{"compound": "GeO₃Sn", "space_group": "C2/c", "system": "evaluated at temperature T = 300 K", "method": "DFT (r2SCAN)", "lattice thermal conductivity κL in the a direction [W/m-K]": 3.2, "lattice contribution to the b-axis thermal conductivity [W/m-K]": 2.1, "c-axis lattice thermal conductivity [W/m-K]": 3.2}
{"compound": "CuInZrSeS2", "space_group": "Cmcm", "method": "r²SCAN with spin–orbit coupling", "remark": "The undoped crystal's own electrons and holes change the coefficient by 10 μV/K or more up to 10¹⁸ per cm³ at 600 K and up to 10¹⁹ at 900 K, and the second set's often at heavier doping and lower temperature too. Those values hang on the gap, and on giving electrons and holes the same relaxation time. r2SCAN usually makes a gap too narrow. HSE06 gives these bands a gap of 1.06 eV", "undoped electrical conductivity over relaxation time along the a axis at 300 K [×10¹⁸ per Ω m s]": 2.5e-05, "undoped electrical conductivity over relaxation time along the a axis at 600 K [×10¹⁸ per Ω m s]": 0.041, "undoped electrical conductivity over relaxation time along the a axis at 900 K [×10¹⁸ per Ω m s]": 0.61, "intrinsic b-axis conductivity per unit relaxation time (σb/τ) at T = 300 K [×10¹⁸ per Ω m s]": 1.8e-06, "intrinsic b-axis conductivity per unit relaxation time (σb/τ) at T = 600 K [×10¹⁸ per Ω m s]": 0.0039, "intrinsic b-axis conductivity per unit relaxation time (σb/τ) at T = 900 K [×10¹⁸ per Ω m s]": 0.068}
{"compound": "hexagonal tungsten disilicide", "method": "DFT (r2SCAN)", "axial strain εa (%) at a volume strain of 1%": 0.35, "Δc/c (%) per 1% ΔV/V": 0.29}
{"compound": "B₆Co₂₁Mo₂", "space_group": "Fm3̄m", "method": "DFT (r2SCAN)", "mean onsite force constant of the molybdenum atoms [N/m]": 203, "mean onsite force constant of the cobalt atoms [N/m]": 204, "mean onsite force constant of the boron atoms [N/m]": 184}
{"compound": "AgBSe₂", "space_group": "P1̄", "method": "r²SCAN+rVV10 and r²SCAN", "frequency of the strongest IR mode [1/cm]": 761, "intensity of the strongest IR band [km/mol]": 840, "infrared intensity sum [km/mol]": 1143, "maximum polar-mode LO frequency ωLO [1/cm]": 806}
{"compound": "SrBi2F8", "space_group": "C2/m", "system": "electrons", "method": "HSE06 with spin–orbit coupling", "Seebeck coefficient S at T = 300 K and doping concentration 1e+18 cm⁻³ [μV K⁻¹]": -731, "Seebeck coefficient S at T = 300 K and doping concentration 1e+19 cm⁻³ [μV K⁻¹]": -533, "Seebeck coefficient S at T = 300 K and doping concentration 1e+20 cm⁻³ [μV K⁻¹]": -335, "Seebeck coefficient S at T = 300 K and doping concentration 1e+21 cm⁻³ [μV K⁻¹]": -141}
{"compound": "stannite CZGSe", "space_group": "I4̄2m", "method": "r²SCAN with spin–orbit coupling", "remark": "The undoped crystal's own electrons and holes change the coefficient by 10 μV/K or more up to 10¹⁹ per cm³ at 300 K, up to 10²⁰ at 600 K and up to 10²⁰ at 900 K, and the second set's often at heavier doping and lower temperature too. Those values, of which some even have their sign reversed, hang on the gap, and on giving electrons and holes the same relaxation time. r2SCAN usually makes a gap too narrow. HSE06 gives these bands a gap of 0.73 eV", "intrinsic a-axis thermopower at 300 K [μV K⁻¹]": -106, "intrinsic a-axis thermopower at 600 K [μV K⁻¹]": -95, "intrinsic a-axis thermopower at 900 K [μV K⁻¹]": -83, "undoped c-axis Seebeck coefficient at 300 K [μV K⁻¹]": -112, "undoped c-axis Seebeck coefficient at 600 K [μV K⁻¹]": -88, "undoped c-axis Seebeck coefficient at 900 K [μV K⁻¹]": -49}
{"compound": "Cl₃CsLi₂", "space_group": "Pbcn", "method": "r²SCAN+rVV10", "ω_max [1/cm]": 454, "maximum longitudinal phonon frequency at the Gamma point [1/cm]": 454, "⟨ωph⟩ [1/cm]": 192, "Debye temperature from the mean phonon frequency [K]": 368, "largest frequency gap in the phonon band structure [1/cm]": 110, "zero-point vibrational energy [meV/atom]": 35.6}
{"compound": "HgBeSe2", "space_group": "Pna21", "method": "DFT (r2SCAN)", "calculated SOC-corrected minimum direct gap [eV]": 1.34}
{"compound": "O₈Pt₃Sr₂", "space_group": "R3̄m", "system": "evaluated at temperature T = 300 K", "method": "DFT (r2SCAN)", "median mean free path Λ of thermal energy carriers [nm]": 110, "median group velocity of heat-carrying phonons [km s⁻¹]": 2.6, "τ_median of heat-conducting phonons [ps]": 37}
{"compound": "GeNZr₃", "space_group": "Cmcm", "method": "DFT (r2SCAN)", "root-mean-square Fermi velocity [×10⁶ m/s]": 0.39, "logarithmic average phonon frequency ω_log [meV]": 23, "λ-weighted rms phonon frequency √⟨ω²⟩ [meV]": 29, "λ⟨(ħω)²⟩ [meV²]": 300, "phonon energy at which the cumulative electron-phonon coupling λ(ω) reaches half its total [meV]": 22, "high-energy cut-off of the phonon spectrum [meV]": 67}
{"compound": "BWO", "space_group": "Aea2", "method": "hybrid DFT (HSE06)", "electronic contribution to the dielectric constant": 5.35, "refractive index": 2.31, "birefringence Δn": 0.044, "sub-bandgap reflectance": 0.157, "electronic dipole polarizability [Å³ per formula unit]": 17.7}